Within PBE, tantalum iridium boride (Ta2Ir7B) (C2/m) is found to have a net magnetic moment μ of 0.00 Bohr magnetons per atom.
FeSb2Se4 (C2/m) was studied in r2SCAN+rVV10, where its density ρ equals 5.75 g cm⁻³, its signed distance to the hull of all other phases (positive above) equals 39 meV per atom and its cohesive energy Ec equals 3.32 eV/atom.